Computed values

the elementary step cyclo[CH(CH$_{2}$CH$_{3}$)CH$_{2}$CH$_{2}$CH$_{2}$CH$_{2}$]* → cyclo[C(CH$_{2}$CH$_{3}$)CH$_{2}$CH$_{2}$CH$_{2}$CH$_{2}$]* + H* on the Ru(10$\bar{1}$5) surface was studied in harmonic transition-state theory on optB88-vdW//rev-vdW-DF2 (remark: the same calculation in rev-vdW-DF2 missed its lab check on barriers), where its log10 of the forward rate constant in s⁻¹ at 200 °C equals 8.2, its log10 of the forward rate constant in s⁻¹ at 300 °C equals 9.0, its log10 of the forward rate constant in s⁻¹ at 400 °C equals 9.5, its log10 of the reverse rate constant in s⁻¹ at 300 °C, per site at unit coverages equals 5.6 and its log10 of the probability of reaction per surface impingement from the gas at 300 °C equals 0.0.

the elementary step CH$_{3}$CCHC(CH$_{3}$)O* + O* → CH$_{3}$CCHC(CH$_{2}$)O* + OH* on Mo(110) was studied in harmonic transition-state theory on r2SCAN+rVV10//rev-vdW-DF2 (remark: the same calculation in rev-vdW-DF2 missed its lab check on barriers), where its log10 of the site-normalized forward rate constant in s⁻¹ at unit coverages, 200 °C equals -0.7, its log10 of the site-normalized forward rate constant in s⁻¹ at unit coverages, 300 °C equals 1.6, its log10 of the site-normalized forward rate constant in s⁻¹ at unit coverages, 400 °C equals 3.3 and its log10 of the reverse rate constant in s⁻¹ at 300 °C, per site at unit coverages equals 6.2.